{"compound": "Mo", "space_group": "Im-3m, no. 229", "system": "Sc replacing Mo at a ⟨100⟩ dislocation of edge character, b = ⟨100⟩, line direction ⟨011⟩, slip plane (011), defect spacing of 8.9 Å along the line", "method": "GGA-PBEsol", "distance from Sc to its nearest atom (in the bulk) [Å]": 2.76, "Löwdin charge of Sc (in the bulk) [e]": 0.14}
{"compound": "W", "space_group": "Im-3m", "system": "Sc on W's site at the 1/2⟨111⟩ 71° mixed dislocation, Burgers vector 1/2⟨111⟩, line along ⟨111⟩, glide plane (110), one defect per 8.2 Å of line", "method": "GGA-PBEsol", "distance from Sc to its nearest atom (in the bulk) [Å]": 2.77, "Löwdin charge of Sc (in the bulk) [e]": 0.16}